Calculated properties

With r2SCAN, we obtain for a S$_\text{i}$ center in AlTiN$_2$ in I4$_1$/amd (S pushes one N aside and takes its lattice position, H$_2$S/H$_2$ atmosphere at 1 bar of each gas, barring compound formation) (remark: not checked against measurements; the small cell strains the interstitial, raising its energy) a log₁₀ c$_{eq}$ (dissolved S atoms per host atom, T = 100 °C) of -89.5, a log₁₀ c$_{eq}$ (dissolved S atoms per host atom, T = 400 °C) of -50.9 and a log₁₀ c$_{eq}$ (dissolved S atoms per host atom, T = 800 °C) of -32.8.

With PBEsol on rescaled r2SCAN geometries, we obtain for a S$_\text{i}$ center in TiSi$_2$ in Fddd (S pushes one Si aside and takes its lattice position, H$_2$S/H$_2$ atmosphere at 1 bar of each gas, barring compound formation) (remark: not checked against measurements; the lowest interstitial has a host atom off its site, which may take a high barrier to reach) a log₁₀ c$_{eq}$ (dissolved S atoms per host atom, T = 400 °C) of -20.3 and a log₁₀ c$_{eq}$ (dissolved S atoms per host atom, T = 800 °C) of -13.3.